first-formed intermediate in the aqueous reaction of OH⁻ with the SiGe model cluster Ge(OH)3-SiH3 that breaks the germanium–silicon bond, 3 further explicit waters, etchant at 1 mol/L, associative path; at this point: adduct | ωB97M-V/SMD//B3LYP-D4 | Ge-Si Wiberg bond order (bond to the leaving group) 0.89 | intrinsic atomic orbital charge on the central Ge 1.31 e | intrinsic atomic orbital charge on the leaving Si 0.35 e
transition state in the aqueous oxidation of the Ge-Si bond of GeH2(SiH3)-SiH3 (a cluster model of SiGe) by H2O2 with H3O⁺, 3 further explicit waters, etchant at 1 mol/L, its parts already together, one-step oxidation; at this point: Ge-O forms, Si-O forms, Ge-Si breaks, O-O breaks and 2 H transfers | ωB97M-V/SMD//B3LYP-D4 (remark: probably too high, as this functional overestimates saddles with a long O-O bond) | Ge-Si Wiberg bond order (bond to the leaving group) 0.71 | intrinsic atomic orbital charge on the central Ge 0.10 e | intrinsic atomic orbital charge on the leaving Si 0.60 e | Ge-O Wiberg bond order (forming bond) 0.17